Simulation summary

With scalar-relativistic r2SCAN, we obtain for a pair of neutral Ga and I atoms in vacuum (lowest electronic state found, interaction energy divided by the bare nuclear Coulomb repulsion) (remark: not checked against measurements) a screening function (0.3 Å apart) of 0.125, a screening function (0.35 Å apart) of 0.0982, a screening function (0.4 Å apart) of 0.0792, a screening function (0.45 Å apart) of 0.0628, a screening function (0.5 Å apart) of 0.0500 and a screening function (0.6 Å apart) of 0.0334. With scalar-relativistic r2SCAN, we obtain for an isolated pair of neutral V and Zn atoms (lowest electronic state found, the interaction energy over the bare nuclei's repulsion) (remark: not checked against measurements) a screening function (0.6 Å apart) of 0.0371, a screening function (0.7 Å apart) of 0.0247 and a screening function (0.8 Å apart) of 0.0173. Calculations on a pair of neutral N and Cu atoms in vacuum (lowest electronic state found, interaction energy divided by the bare nuclear Coulomb repulsion) with scalar-relativistic r2SCAN (remark: not checked against measurements) yield a screening function (0.4 Å apart) of 0.111, a screening function (0.45 Å apart) of 0.0877, a screening function (0.5 Å apart) of 0.0686, a screening function (0.6 Å apart) of 0.0428, a screening function (0.7 Å apart) of 0.0277 and a screening function (0.8 Å apart) of 0.0184. With scalar-relativistic r2SCAN, we obtain for a pair of neutral Na and Cs atoms in vacuum (lowest electronic state found, interaction energy divided by the bare nuclear Coulomb repulsion) (remark: not checked against measurements) a screening function (0.6 Å apart) of 0.0471, a screening function (0.7 Å apart) of 0.0341, a screening function (0.8 Å apart) of 0.0242, a screening function (0.9 Å apart) of 0.0172, a screening function (1 Å apart) of 0.0126 and a screening function (1.1 Å apart) of 0.00945.